{"compound": "ZrSnO4", "space_group": "C2, #5", "system": "(001) in-plane biaxial strain of +1.5%", "method": "LAK", "electron band mass [m0]": 0.68}
{"compound": "ordered Mg0.5Cd0.5Te0.75Se0.25", "space_group": "C2, #5", "system": "(001) in-plane biaxial strain of -1%", "method": "DFT (PBEsol)", "electron band mass [m0]": 0.13}
{"compound": "ZrSnSSe3", "space_group": "P3m1", "method": "rev-vdW-DF2", "electron band mass [m0]": 0.41}
{"compound": "ScSi2NbO8", "space_group": "I-4m2, #119", "method": "DFT (PBEsol)", "electron band mass [m0]": 1.88}
{"compound": "ordered MgGa0.5Al1.5O4", "space_group": "Cm, #8", "system": "-0.75% strain applied along the [010] axis", "method": "DFT (PBEsol)", "electron band mass [m0]": 0.33}
{"compound": "cubic CaTiO3", "system": "at 6 GPa", "method": "DFT (PBEsol)", "electron band mass [m0]": 0.51}
{"compound": "LiCaBr3", "space_group": "Pm-3m", "method": "DFT (PBEsol)", "electron band mass [m0]": 0.45}
{"compound": "Cu2ScAlO4", "space_group": "P2/m, #10", "method": "DFT (PBE)", "electron band mass [m0]": 0.74}